Crystal, Case, Method, Remark, Harmonic frequency [cm-1]
α-cristobalite SiO2(101) surface with 4.9 single silanol groups per nm², "band of the bend of OH bonded to Hf and Si (one mode per cell) at the reacting site before the step O-HfBr3* + NH3 → O-HfBr2(NH2)* + HBr (earlier: HfBr4 binds at O-H and loses Br as HBr), cell area 1.6 nm²", HSE06-D3(BJ), such values missed their lab check in r2SCAN+rVV10, 1132